Simulation summary

When yttrium lutetium fluoride (YLu₂F₉) (space group #164) ([112̄0] axis strained uniaxially by +3%) is calculated with DFT (PBEsol) (remark: doubtful), the calculated VBM–CBM gap is 6.61 eV.
When rubidium iron selenide (RbFe₂Se₃) (space group #63) (cell parameters taken from CsFe₂Se₃) is calculated with HSEsol, the magnetic moment per atom is 1.50 μB per atom.
We ran PBE+U on Eu2Os3B5 (space group C2) and found that its maximum local spin moment is 6.700 Bohr magnetons.
When cadmium zinc selenide (CdZnSe₂) (space group #115) is calculated with PET-OMat-S (machine-learned potential), the heat of formation is -0.65 eV per atom.
We ran r2SCAN meta-GGA on C₇Si (space group #156) and found that its calculated VBM–CBM gap is 1.52 eV.
When FHfInN₂ (space group #187) is calculated with PET-MAD-S 1.6 (machine-learned potential), the V/N is 13.9 Å3/atom.
We ran rev-vdW-DF2 on FeSe (space group Cmme) (+1.5% biaxial strain in the (001) plane, other dimensions held) and found that its mean NN distance is 2.337 Å, its minimum first-shell distance around Fe is 2.337 Å and its maximum distance from Fe to its first-shell neighbors is 2.629 Å.
We ran DFT-LDA on silver lithium sulfide (AgLiS) (space group #63) and found that its a is 4.507 Å, its b-axis length is 6.407 Å, its density ρ is 4.751 g cm⁻³, its mean NN distance is 2.369 Å, its minimum first-shell distance around Li is 2.392 Å and its maximum distance from Li to its first-shell neighbors is 2.402 Å.
We ran r2SCAN meta-GGA on AlO₈SbSr₄ (space group #12) and found that its effective mass of electrons is 0.50 m_e.
We ran SevenNet-0 (machine-learned potential) on lanthanum titanium aluminum oxide (LaTiAl₂O₆) (space group #123) and found that its K_0 is 220 GPa.
When tin lead germanide (SnPbGe₂) (space group #25) is calculated with DFT-LDA (remark: doubtful: the k-mesh, or the interpolation on it, may be too coarse), the DOS within ~0.2 eV of E_F is 0.459 states/eV per atom.
We ran DFT-LDA on Ge₂SSe₃ (space group #164) and found that its DOS within ~0.4 eV of E_F is 0.291 states/eV per atom.